First-principles data

4H-SiC, Cr-on-Si substitution, 4H polytype, charge -2, spin 2, on the quasi-cubic site of Si, about C3v symmetry, nucleus: C with 4 Si at 1.87 to 1.92 Å, 4.8 Å from the atom with the most spin, mean of 3 alike by DFT-HSE06 => A(¹³C) principal value (smallest in magnitude) 1.22 MHz, ¹³C hyperfine principal value A2 (intermediate in magnitude) 1.26 MHz, largest-magnitude principal value of the ¹³C hyperfine tensor 1.90 MHz, core polarisation term of the ¹³C isotropic HFCC -0.04 MHz